Simulation summary

In4BSb5 [No. 44] was studied in N12, where its DOS near EF (about ±0.2 eV) equals 0.050 states/eV per atom.
TiMoNi [No. 107] was studied in r2SCAN+rVV10, where its DOS near EF (about ±0.2 eV) equals 0.923 states/eV per atom, its Fermi velocity averaged over the Fermi surface equals 2.737 10⁵ m/s, its direction-averaged ωp equals 4.137 eV, its intraband plasma energy for polarisation parallel to the basal plane equals 4.151 eV, its ħω_p,c equals 4.110 eV and its orientation-averaged ρλ product equals 11.64 10⁻¹⁶ Ω m².